Calculated properties

C6H16Cu2N2O12 (P-1), at 0.5 GPa by HSE06+D3(BJ) -> theoretical smallest direct gap 0.751 eV
TiSn3S7Se (R3m), +2% [0001] uniaxial strain, lateral dimensions fixed by HSE -> theoretical smallest direct gap 1.443 eV, energy relative to the unstrained cell 2.471 meV/atom, uniaxial stress, positive in tension 1.871 GPa